Computed values

Crystal; Space group; System; Method; Remark; Highest-frequency Γ mode without LO–TO splitting [1/cm]
InBa2O3Br; P4/nmm; (001) biaxial strain, ε = -2%; r²SCAN+D3(BJ); without LO-TO splitting; 582
CaMg2La; Fm-3m; -; PBEsol; without LO-TO splitting; 210
Sr4SbAs; P4/mmm; -; PBEsol; without LO-TO splitting; 143
RhWTa2; Fm-3m; -; LDA; without LO-TO splitting; 190